Simulation summary

Q: What does r2SCAN on HSE06 geometries give for F on O's site next to F on O's site in cubic Y2O3 (space group Ia-3) (charge +1, spin 1/2, about C1 symmetry, nucleus: Y with 4 O at 2.19 to 2.30 Å and 2 F at 2.32 to 2.42 Å, with the most spin) (remark: hardly checked against measurements for such a metal; this charge is never the stable one; the orbital term is left out, and may be large; the isotropic part lacks core polarization)?
A: The isotropic ⁸⁹Y hyperfine coupling a is -43.3 MHz and the axial ⁸⁹Y hyperfine coupling b (A∥ = a + 2b) is -4.59 MHz.

Task: estimate the optB88-vdW//rev-vdW-DF2 result for the reaction CH3C(O)CHC(CH2)O* → CH3C(O)CHCCH2* + O* on Si-terminated IrSi(011) (axes b < a < c) precovered with 15.3 Si per nm² (1.57 nm² cell) (remark: the same calculation in rev-vdW-DF2 missed its lab check on clean surfaces' barriers; the surface itself rearranges; the barrier may be too high, as the path starts above the reactants' lowest state; the layer is metastable).
Answer: reverse activation barrier from the separately adsorbed products 2.23 eV

Q: What does rev-vdW-DF2 give for an ordered monolayer of the alcohol C10H5F17O (R-OH → RO* + ½ H2, R = 1H,1H,2H,2H-perfluorodecyl) on clean Al(111) (remark: not checked against measurements; a thicker slab binds a little more weakly; a small difference, which magnifies errors)?
A: The reaction energy per added molecule (on going from 2.42 to 2.90 per nm², negative if favourable) is -1.2 eV and the reaction energy per added molecule (on going from 2.90 to 3.63 per nm², negative if favourable) is -1.6 eV.

Q: What does DFT-r2SCAN give for an In atom (bonded to 5 O; 3.46 Å from the defect) at an O vacancy (charge +2; the missing O was bonded to 2 In and 2 Zn; nearest metals In at 2.0 Å, In at 2.2 Å, Zn at 2.6 Å, Zn at 2.9 Å and Zn at 3.1 Å) in amorphous indium gallium zinc oxide with an atomic ratio of In:Ga:Zn = 3:1:1 (remark: not checked against measurements; a learned potential made the glass; includes a lasting rearrangement of the glass; without the cell's charged background, about 0.2 eV higher per unit of positive charge; with the core hole its sign may differ)?
A: The initial-state In 1s binding-energy shift (relative to its element's mean in the defect-free film) is 0.16 eV and the initial-state In 1s binding-energy shift (relative to the same atom without the defect) is 0.10 eV.

Q: What does rev-vdW-DF2 give for the dissociation of adsorbed Ru(C2H5)Cl(CO)3 into adsorbed Ru(C2H4)Cl(CO)3 and H on the Al/Ru-terminated RuAl(110) surface?
A: The C-H distance in the transition state (breaking bond) is 1.66 Å, the magnitude of the transition state's imaginary frequency (rigid slab) is 933 cm-1, the net Bader charge on the adsorbate in the transition state is -2.56 e and the zero-point correction to the forward barrier is -0.16 eV.

Task: estimate the optB88-vdW on rev-vdW-DF2 geometries result for an ordered monolayer of C6H6O (R-OH → RO* + ½ H2, R = phenyl) on clean Ni(111) (molecules packed at 3.85 per nm², 2 to a cell) (remark: not checked against measurements; noisy by about 0.05 eV).
Answer: work function of the uncoated surface 5.38 eV

Task: estimate the transition-state theory on RPBE with PBEsol's prefactor result for Au/Zr(0001) (single adatom, B step, triangular microfacet) (remark: the same calculation in r2SCAN+rVV10 missed its lab check on barriers; the program warned about an electronic state; the slab's magnetism may be an artefact).
Answer: rate per path of hopping on the terrace (25 °C) 8.8e+09 s⁻¹ and rate per path of hopping on the terrace (100 °C) 2.4e+10 s⁻¹

Q: What does r2SCAN+rVV10 give for the band of the C-C stretch of CH3 bonded to C (mixed with the N-C stretch of CH2 bonded to C and N; the lower in wavenumber of 2 such; one mode per cell) at the reacting site before the step O-H* + (O)2Hf(NEtMe)2* → (O)3Hf(NEtMe)* + HNEtMe (earlier: Hf(NEtMe)4 binds at O-H and loses NEtMe as HNEtMe, then the grafted group loses NEtMe as HNEtMe to another O-H) on amorphous SiO2 with a surface OH density of 4.1 nm⁻² (1.5 nm² per periodic cell) (remark: one small patch, and a learned potential made the glass)?
A: The mean length of the stretching bonds is 1.524 Å, the Cartesian force constant between the bond's two atoms (along the bond) is 17.7 eV/Å² and the share of the named motion in the band is 29 %.